DFT results

At the PET-OMAD-S (machine-learned potential) level, Ag2PbSiS2Se2 (Fmm2) shows a lowest zone-center optical phonon frequency (negative if imaginary) of 18.65 cm-1.